Computed values

According to r²SCAN on r²SCAN+rVV10 geometries, a surface O atom (bonded to Ga, and to Si of the adsorbate; accepting 2 H bonds from O; 0.5 Å below the adsorbate-free surface's top heavy atom) beside the adsorbed product of the step O-H* + SiMe3(NMe2) → O-SiMe3* + HNMe2 on hydroxylated (010) surface of β-Ga2O3 with OH densities of 5.8 nm⁻² (terminal) and 5.8 nm⁻² (bridging) (coverage 0.73 per nm²) (remark: the product may have lower forms) has a Bader atomic charge q(O) in the electronic ground state of -1.50 e and a Q_Bader of O (final state, incl. core-hole charge) of -0.88 e.

At the r²SCAN on r²SCAN+rVV10 geometries level, an O atom (in CH3O3S; bonded to S, and to La of the surface; accepting an H bond from O) of the adsorbed product of the step OH* + MeSO3H → O3SMe* + H2O on hydroxylated h-La2O3(0001) with 10.0 OH nm⁻² (coverage 0.83 per nm²) (remark: one of several forms of this termination; the surface is metastable, as it has a lower form; the product may have lower forms) shows a Bader atomic charge q(O) in the electronic ground state of -1.38 e.

According to r²SCAN, a pair made of an O vacancy and a Ge-for-Si substitution in alpha-quartz silicon dioxide (P3221) (charge +2, atom: O with 1 Si at 1.68 Å and 1 Ge at 1.69 Å, 1.7 Å from the defect) has a ground-state q_Bader(O) of -1.33 e and a shift in the QTAIM atomic charge of O from its value in the defect-free crystal of 0.30 e.

According to r²SCAN on r²SCAN+rVV10 geometries, an O atom (bonded to C, and to Si of the surface) of intact adsorbed HCOOH on pristine CoSi2(111) terminated by a complete Si–Co–Si triple layer (coverage 0.91 per nm²) (remark: at best metastable, as a reacted form is lower) has a Bader atomic charge q(O) in the electronic ground state of -1.34 e, a Q_Bader of O (final state, incl. core-hole charge) of -0.83 e and a screening electrons gained by the adsorbate with the core hole (Bader count, which overstates charge transfer) of 0.65.

According to r²SCAN, a Sn vacancy in rutile stannic oxide (charge -4) has an O Bader charge (mean of 2 atoms, 2.1 Å from defect centre) of -1.17 e, an O Bader charge (mean of 4 atoms, 2.2 Å from defect centre) of -1.25 e, a Sn Bader charge (mean of 2 atoms, 3.1 Å from defect centre) of 2.57 e and a Sn Bader charge (mean of 8 atoms, 3.7 Å from defect centre) of 2.54 e.

According to r²SCAN, Pt on Zr's site in monoclinic ZrO2 (P21/c) (charge -2) has an O Bader charge averaged over 2 atoms of the type with the lower signed value among 2 types 2.0 Å from the defect center of -1.21 e, a net Bader charge of one oxygen atom located 2.0 Å from the center of the defect, for the higher-valued of 2 kinds of site there of -1.16 e, a Bader partial charge q on one oxygen atom lying 2.1 Å from the defect center of -1.23 e, a Bader partial charge q on one zirconium atom lying 2.9 Å from the defect center of 2.62 e, a Bader partial charge q on one oxygen atom lying 3.0 Å from the defect center of -1.23 e and an O Bader charge (mean of 3 atoms, 3.1 Å from defect centre) of -1.30 e.

At the r²SCAN on r²SCAN+rVV10 geometries level, an O atom (in ClMoO2; bonded to Mo, and to Ga of the surface; one of 2 alike) of the adsorbed product of the step MoO2Cl2 → MoO2Cl* + Cl* on clean GaAs(110) (coverage 0.74 per nm²) (remark: the product may have lower forms) shows a Bader atomic charge q(O) in the electronic ground state of -0.93 e.

According to r²SCAN on r²SCAN+rVV10 geometries, an O atom (in O3Ru; bonded to Ru, and to Ru of the surface) of the adsorbed product of the step RuO4 → RuO3* + O* on adsorbate-free Ru(0001) (coverage 0.99 per nm²) (remark: the product may have lower forms) has a Bader atomic charge q(O) in the electronic ground state of -0.78 e, a Q_Bader of O (final state, incl. core-hole charge) of -0.61 e and a screening electrons gained by the adsorbate with the core hole (Bader count, which overstates charge transfer) of 0.88.

At the r²SCAN on r²SCAN+rVV10 geometries level, a surface O atom (bonded to 3 Al, and to Hf of the adsorbate; level with the adsorbate-free surface's top heavy atom; one of 3 alike) beside reacted HfI4 (split into HfI3 (on Al and O) and I (on Al)) on clean (0001) face of Al2O3 in the alpha phase (coverage 0.73 per nm²) (remark: other products may be lower) shows a Bader atomic charge q(O) in the electronic ground state of -1.54 e and a Q_Bader of O (final state, incl. core-hole charge) of -0.92 e.

At the r²SCAN on r²SCAN+rVV10 geometries level, a surface O atom (bonded to 2 H and Hf; donating an H bond to O; 0.1 Å above the adsorbate-free surface's top heavy atom) beside reacted HCl (split into Cl (on Hf) and H (on O)) on hydroxylated monoclinic HfO2(-111), with 2.3 terminal OH and 2.3 bridging OH per nm² (coverage 0.76 per nm²) (remark: other products may be lower) shows a Bader atomic charge q(O) in the electronic ground state of -1.33 e and a Q_Bader of O (final state, incl. core-hole charge) of -0.86 e.

According to r²SCAN, Hf on In's site next to a vacancy of In in InGaZnO4 (P2/m) (Ga and Zn ordered in rows, charge -2, on the In site with 6 O at 2.15 to 2.21 Å and the In site with 6 O at 2.17 to 2.23 Å, atom: O with 1 Zn at 1.88 Å and 2 In at 2.06 Å, 2.4 Å from the defect) has a ground-state q_Bader(O) of -1.26 e and a shift in the QTAIM atomic charge of O from its value in the defect-free crystal of 0.02 e.

At the r²SCAN on r²SCAN+rVV10 geometries level, a surface O atom (bonded to 3 Mo, and to Al of the adsorbate; 0.2 Å above the adsorbate-free surface's top heavy atom; one of 2 alike) beside reacted AlMe2(OiPr) (split into C4H10AlO (on Mo and O) and CH3 (on Mo)) on O-covered Mo(110) (0.50 ML, threefold sites, 2×1) (coverage 0.89 per nm²) (remark: other products may be lower) shows a Bader atomic charge q(O) in the electronic ground state of -1.34 e, a Q_Bader of O (final state, incl. core-hole charge) of -0.87 e and a range of initial-state O 1s core-level shifts among like atoms (max − min) of 0.10 eV.

At the r²SCAN on r²SCAN+rVV10 geometries level, a surface O atom (bonded to 2 Ti; 1.2 Å below the surface's top heavy atom; one of 3 alike) of chlorinated rutile TiO2(110), with 2.6 terminal Cl and 2.6 bridging Cl per nm² shows a Bader atomic charge q(O) in the electronic ground state of -0.98 e, a Q_Bader of O (final state, incl. core-hole charge) of -0.65 e and a range of initial-state O 1s core-level shifts among like atoms (max − min) of 0.13 eV.

According to r²SCAN on r²SCAN+rVV10 geometries, an O atom (bonded to C and Si, and to Al of the surface) of intact adsorbed SiMe3(OMe) on clean NiAl(110) (coverage 1.08 per nm²) has a Bader atomic charge q(O) in the electronic ground state of -1.46 e.

At the r²SCAN level, an O atom (bonded to 2 Hf at 1.96 to 1.97 Å with an angle of 132°; 0.8 Å from the defect's centre; 2.8 Å into the amorphous HfO2 from the electrode's outer plane) at an O vacancy (2.1 Å into the amorphous HfO2 from the electrode's outer plane) in a stack of amorphous HfO2 between TiN(001) electrodes with 5.2 more O per nm² (remark: one small model of the interface; the stack has a lower, rebuilt form; includes a wider rearrangement of the stack; atoms move off their sites) shows a net atomic charge of O from Bader analysis of the ground state of -1.30 e and a number of electrons gained by the core-ionized atom in bands within ~1 eV of E_F of 0.00.

According to r²SCAN, a P-for-Si substitution in zircon (ZrSiO4) (charge +1) has an O Bader charge (mean of 4 atoms, 1.5 Å from defect centre) of -1.49 e, a Zr Bader charge (mean of 2 atoms, 3.0 Å from defect centre) of 2.75 e, an O Bader charge (mean of 4 atoms, 3.3 Å from defect centre) of -1.48 e, an O Bader charge (mean of 5 atoms, 3.6 Å from defect centre) of -1.48 e, a Bader partial charge q on one silicon atom lying 3.6 Å from the defect center of 3.19 e and a Zr Bader charge (mean of 2 atoms, 3.7 Å from defect centre) of 2.75 e.